DFT results

When Ba2Sc2O5 (P4/mmm) (pressure: 3 GPa) is calculated with HSE06 hybrid DFT, the cell volume per atom is 15.2 Å^3/atom.
We ran PBE0 on MgSn2S2Se (I4/mmm) (constrained to the MgPb2S2Se lattice) and found that its computed energy band gap is 1.76 eV.
When WV4C5 (P-6m2) (constrained to the WMo4C5 lattice) is calculated with GGA-PBEsol, the magnetic moment per atom is 0.23 Bohr magnetons per atom.
When K2NaN9 (C2/m) is calculated with PET-OMat-S (machine-learned potential), the bulk modulus B is 19 GPa.
We ran r2SCAN meta-GGA on CeFeCoP2 (I-4m2) and found that its electronic density of states near the Fermi level (within about 0.4 eV) is 1.953 states/eV per atom and its highest Gamma-point phonon wavenumber of the calculated cell is 424.1 1/cm.
When LaAuAl (P-62m) is calculated with SevenNet-0 (machine-learned potential), the minimum optical phonon frequency ω_min at the Γ point (imaginary modes negative) is 42.94 1/cm.
When Rb3Li2I5 (Imm2) (on the lattice of Cs3Li2I5) is calculated with HSE06 hybrid DFT, the computed energy band gap is 4.33 eV.
We ran HSE06 hybrid DFT on CaMgRb2I6 (Pm) and found that its computed energy band gap is 3.92 eV.
Experimentally, Mo2C (phase not stated) has a band gap of 0 eV (a metal, no gap). We ran LAK on Mo2C (P-31m) and found that its computed energy band gap is 0.00 eV.
We ran r²SCAN+SOC on ZrCuAg (P4/nmm) and found that its electronic density of states near the Fermi level (within about 0.2 eV) is 0.482 states/eV per atom.
When CuNbO3 (C2/m) (-2% biaxial strain in the (001) plane) is calculated with HSE06 hybrid DFT (remark: without LO-TO splitting), the highest-frequency Γ mode without LO–TO splitting is 928 1/cm.
When CsNa2As (Fm-3m) is calculated with PBEsol+D3, the E_f is -0.42 eV atom⁻¹.
We ran DFT-LDA on PtAg3 (Pm-3m) (uniaxially strained by +3% along [111], zero transverse strain) and found that its electronic density of states near the Fermi level (within about 0.2 eV) is 0.318 states/eV per atom and its mean Fermi speed is 8.714 10⁵ m/s.
We ran LDA+U on NaFeO6Br (P312) and found that its effective mass of electrons is 2.41 m₀.
When TiNbZn4 (F-43m) is calculated with r²SCAN-L, the electronic density of states near the Fermi level (within about 0.2 eV) is 1.087 states/eV per atom.
We ran HISS on Ca2P (R-3m) and found that its electronic density of states near the Fermi level (within about 0.4 eV) is 0.397 states/eV per atom.
When Rb2TeBr4 (I4/mmm) (constrained to the Rb2SeBr4 lattice) is calculated with PET-OMat-S (machine-learned potential), the minimum optical phonon frequency ω_min at the Γ point (imaginary modes negative) is 23.41 1/cm.
When Ca3ZnO4 (Cmmm) is calculated with DFT-LDA, the E_f is -2.99 eV atom⁻¹.
When NiRh2Ga3 (P4/mmm) is calculated with r2SCAN meta-GGA, the crystal density is 10.07 g/cm3, the mean nearest-neighbour (NN) spacing is 2.552 Å, the lattice constant a is 2.996 Å, the unit-cell edge length c is 8.705 Å and the Ni-site bond length averaged over the 8 nearest neighbours is 2.507 Å.
When Fr3TeS (P-6) is calculated with r2SCAN meta-GGA, the crystal density is 5.558 g/cm3, the mean nearest-neighbour (NN) spacing is 3.377 Å, the lattice constant a is 9.680 Å, the unit-cell edge length c is 6.102 Å and the avg. NN distance (S) is 2.126 Å.
We ran r2SCAN meta-GGA on HfZrRuN3 (P3m1) and found that its electronic density of states near the Fermi level (within about 0.2 eV) is 0.343 states/eV per atom, its ħω_p (directional average) is 4.726 eV, its ωp (basal plane) is 4.653 eV, its free-carrier plasma energy in the c direction is 4.870 eV, its orientationally averaged ρλ figure of merit is 12.10 10⁻¹⁶ Ω m² and its basal-plane ρλ is 12.91 10⁻¹⁶ Ω m².
When Ti3Ag4 (I4/mmm) is calculated with r²SCAN+rVV10, the magnetic moment per atom is 0.11 Bohr magnetons per atom.
We ran GGA-PBEsol on SnHgS2 (R-3m) and found that its arithmetic mean of the Voigt and Reuss shear moduli is 12.89 GPa, its isotropic Young's modulus in the Voigt–Reuss–Hill (VRH) scheme is 32.94 GPa, its elastic modulus C11 is 85.14 GPa, its elastic modulus C12 is 27.36 GPa, its elastic modulus C13 is 9.99 GPa and its elastic modulus C33 is 19.45 GPa.
We ran PET-OMat-S (machine-learned potential) on Nb2Cr3Mo (R-3m) ((0001) plane strained biaxially by +0.5%) and found that its minimum optical phonon frequency ω_min at the Γ point (imaginary modes negative) is 152.5 1/cm.